DFT results

Calculations on CsBa16O16 [Cmmm] with r2SCAN+rVV10 yield a mean atomic volume of 26.2 Å³ per atom. With r2SCAN+rVV10, we obtain for Na4CuSc2In3ZrS12 [P2_1/m] a mean atomic volume of 20.4 Å³ per atom.